SnGeSi in Pmm2, uniaxial [001] strain of -1.5% / GGA-PBE / N(E) within ~0.4 eV of E_F: 0.089 states/eV per atom
Ge3Si5C4 in Pm / GGA-PBE / N(E) within ~0.4 eV of E_F: 0.180 states/eV per atom
MnNi2Cl6, 2D sheet / GGA-PBEsol / maximum local spin moment: 4.300 μB
HfZrSn4S12, sheet, +4% uniaxial strain along a shortest lattice vector / GGA-PBE (remark: doubtful) / hole effective mass (harmonic mean over directions): 0.695 m0